Calculated properties

| Formula | Space group | Theory | Remark | Highest Γ-point phonon frequency [cm⁻¹] |
|---|---|---|---|---|
| BiCa2Ba2AsO | I4mm, tetragonal | r2SCAN+rVV10 | without LO-TO splitting | 303 |